When an Al atom (in C4H10AlO; bonded to O and C, and to 2 O of the surface) of the adsorbed product of the step O-H* + AlMe2(OiPr) → O-AlMe(OiPr)* + CH4 on amorphous SiO2 surface with OH at an areal density of 4.1 nm⁻² (0.69 nm⁻² coverage) is calculated with r²SCAN ΔSCF on r²SCAN+rVV10 geometries (remark: not checked against measurements; one small patch, and a learned potential made the glass; the surface is metastable, as it has a lower form; the product may have lower forms), the ΔBE(Al 2p3/2) vs. Al bonded to O and 2 C in AlMe2(OiPr) gas is 0.18 eV, the initial-state part of the Al 2p3/2 shift (relative to Al bonded to O and 2 C in gaseous AlMe2(OiPr)) is 0.75 eV and the core-hole screening contribution to the Al 2p3/2 shift relative to Al bonded to O and 2 C in gaseous dimethylaluminium isopropoxide is -0.57 eV.
When an Al atom (bonded to 3 C, and to O of the surface) of intact adsorbed AlMe3 on hydroxylated anatase TiO2(001) at a terminal OH coverage of 4.7 nm⁻² (0.78 nm⁻² coverage) is calculated with HSE06 ΔSCF on r²SCAN+rVV10 geometries (remark: not checked against measurements; the real surface's full reconstruction is left out; at best metastable, as a reacted form is lower), the aluminum 2p3/2 core-electron binding energy shift (ΔCEBE) from Al bonded to 3 C in an isolated Al(CH₃)₃ molecule is -1.98 eV.
We ran PBEsol ΔSCF on r²SCAN+rVV10 geometries on an Al atom (in C3H7AlO; bonded to O, and to 3 O of the surface) of the adsorbed product of the step O-H* + O-AlMe(OiPr)* → (O)2Al(OiPr)* + CH4 (earlier: AlMe2(OiPr) monomer binds at O-H and loses Me as CH4) on hydroxylated m-HfO2(-111) with terminal and bridging OH coverages of 2.3 and 2.3 nm⁻² (0.76 nm⁻² coverage) (remark: not checked against measurements; the product may have lower forms) and found that its ΔBE(Al 2p3/2) vs. Al bonded to O and 2 C in AlMe2(OiPr) gas is -0.87 eV.
When an Al atom (bonded to 3 I, and to 3 O of the surface) of intact adsorbed AlI3 on hydroxylated α-Al2O3(0001) surface with 15.3 bridging OH groups per nm² (0.73 nm⁻² coverage) is calculated with PBEsol ΔSCF on r²SCAN+rVV10 geometries (remark: not checked against measurements), the Al 2p3/2 CLS relative to Al coordinated to 3 I in an isolated AlI3 molecule is -2.93 eV.